{"formula": "monoclinic nickel diphosphide", "sg": "C2/c", "case": "(010) biaxial strain, ε = +3%", "experimental value": "unstrained NiP2 (C2/c): optical gap 0.73 eV (298 K)", "xc": "GAM", "computed lowest direct bandgap [eV]": 0.747}
{"formula": "cubic GaAl6BN8", "sg": "F-43m", "case": "at p = 3 GPa", "xc": "WC", "computed lowest direct bandgap [eV]": 3.144}
{"formula": "gamma′-gallium selenide", "experimental value": "GaSe (mixed γ-ε): smallest direct gap 2.13 eV (single crystal, 1.5 K, at zone centre, mixed γ-ε stacking, exciton series fit)", "xc": "HSE06+D3(BJ)", "computed lowest direct bandgap [eV]": 1.728}
{"formula": "rhombohedral ordered In0.4Al0.6As0.6Sb0.4", "sg": "R3m", "xc": "HSE06", "computed lowest direct bandgap [eV]": 0.281}
{"formula": "SnSi2Ge3", "sg": "Cm", "case": "+2% biaxial strain in the (001) plane, other dimensions held", "xc": "HSE06", "computed lowest direct bandgap [eV]": 0.970, "strain energy per atom [meV per atom]": 10.16, "average in-plane stress (tensile positive) [GPa]": 3.293}
{"formula": "tetragonal ZrSi3C4", "sg": "P-4m2", "xc": "M08-SO", "computed lowest direct bandgap [eV]": 4.195}
{"formula": "triclinic ordered Si0.5Ge0.5O2", "sg": "P1", "case": "(100) biaxial strain, ε = +0.5%", "xc": "PBEsol", "computed lowest direct bandgap [eV]": 4.315}
{"formula": "CaSnO3", "sg": "R-3", "case": "-1% biaxial strain in the (0001) plane", "xc": "HSE06", "computed lowest direct bandgap [eV]": 5.228}
{"formula": "tetragonal CsNaS", "sg": "P42/mmc", "xc": "M08-SO", "computed lowest direct bandgap [eV]": 3.617}
{"formula": "Pb4MgS5", "sg": "R-3m", "case": "at 0.5 GPa", "xc": "HSE06", "computed lowest direct bandgap [eV]": 1.034}
{"formula": "K2NaH2F", "sg": "Cm", "case": "+1.2% biaxial strain in the (001) plane", "xc": "GW (G0W0 from r²SCAN)", "computed lowest direct bandgap [eV]": 6.357}
{"formula": "ZB indium phosphide", "case": "(110) biaxial strain, ε = -2.25%", "experimental value": "unstrained InP (zincblende, F-43m): band gap 1.29 eV (300 K)", "xc": "HSE06", "computed lowest direct bandgap [eV]": 1.429}
{"formula": "tetragonal AlBN2", "sg": "P-4m2", "case": "at p = 4 GPa", "xc": "vdW-DF", "computed lowest direct bandgap [eV]": 3.510}
{"formula": "tetragonal SrMgS2", "sg": "P4/mmm", "case": "fixed CaMgS2 cell", "xc": "WC", "computed lowest direct bandgap [eV]": 1.989}
{"formula": "monoclinic Ga3PAsSb", "sg": "Cm", "xc": "CAM-B3LYP", "computed lowest direct bandgap [eV]": 3.571}
{"formula": "K2NaLiSSe", "sg": "Pmm2", "case": "+0.5% biaxial strain in the (100) plane", "xc": "v2-sregTM", "computed lowest direct bandgap [eV]": 2.693}